Computed values

- Bi3SbSe2Te4 (Pm): r²SCAN+D3(BJ) formation energy per atom -0.31 eV per atom
- Ag2Te3Mo3O16 (C2): GW (G₀W₀@r²SCAN) calculated smallest valence-to-conduction band gap at the same k-point 3.609 eV; vs experimental value: band gap 2.85 eV